DFT results

SrMg2PtIn [I4mm] | r²SCAN | quadrupole coupling size (Mg): 4.75 MHz | highest NQR line (Mg): 1.27 MHz | field gradient Vzz (In): -10.9 ×10²¹ V/m² | field gradient's asymmetry (In): 0.00 | quadrupole coupling size (In): 204 MHz | highest NQR line (In): 34.0 MHz
Y2ScVO6 [R3] | r²SCAN+U | quadrupole coupling size (V): 10.5 MHz | highest NQR line (V): 2.25 MHz
Sc2TiPd3 [Cmmm] | r²SCAN | quadrupole coupling size (Ti): 9.52 MHz | highest NQR line (Ti): 2.03 MHz
C18H24CuN2O12 [P-1] | r²SCAN+rVV10 | quadrupole coupling size (Cu): 65.7 MHz | highest NQR line (Cu): 33.0 MHz
Ag7In2Ga2 [C2/m] | r²SCAN | quadrupole coupling size (Ga): 51.2 MHz | highest NQR line (Ga): 25.7 MHz
Rb3K3Te4S2 [P-62m] | r²SCAN+rVV10 | quadrupole coupling size (S): 48.5 MHz | highest NQR line (S): 24.2 MHz
Na2HgO2 [I4/mmm] | r²SCAN | quadrupole coupling size (O): 8.99 MHz | highest NQR line (O): 2.70 MHz
C13H14BrNO2S2 [P-1] | r²SCAN+rVV10 | quadrupole coupling size (Br): 562 MHz | highest NQR line (Br): 281 MHz